First-principles data

## monoclinic Ti₂CuAl₃ (P2/m, monoclinic)
DFT (PBEsol) results
average DOS within approximately ±0.4 eV of the Fermi level: 0.529 states/eV per atom
highest zone-center phonon frequency of the computed cell: 392.8 cm⁻¹

## orthorhombic ZrVNb₂ (Imm2, orthorhombic)
DFT (PBEsol) results
average DOS within approximately ±0.4 eV of the Fermi level: 1.611 states/eV per atom
DOS spin polarization near E_F: -5.91 %
maximum local spin moment: 0.855 Bohr magnetons
energy relative to the composition-weighted average of VNb and ZrNb in their Fd3̄m forms: 54 meV atom⁻¹

## Co2Pt (P-3m1)
HSE06 hybrid DFT results
remark: doubtful: the run may have ended in a false, metastable or unconverged electronic or spin state
average DOS within approximately ±0.4 eV of the Fermi level: 0.563 states/eV per atom
DOS spin polarization near E_F: -51.74 %
maximum local spin moment: 2.089 Bohr magnetons

## monoclinic Cu₂SnTe₃ (Cm, monoclinic)
vdW-DF-cx results
average DOS within approximately ±0.4 eV of the Fermi level: 0.231 states/eV per atom